DFT results

titanium orthosilicate (space group Cmmm, no. 65), at 20 GPa
functional: PBE0
computed E_g^dir: 3.483 eV

GaCdSbTe (space group R3m, no. 160)
functional: B3PW91
V/N: 32.1 A^3/atom

aluminum vanadate (space group Fd-3m, no. 227)
functional: r²SCAN
electron band mass: 2.86 m_0

Ti2SeO (space group P-62m, no. 189)
functional: vdW-DF-cx
remark: doubtful: it includes the strain energy of another functional's geometry
mixing energy relative to TiO and TiSe in the P-6m2 structure: 468.0 meV/atom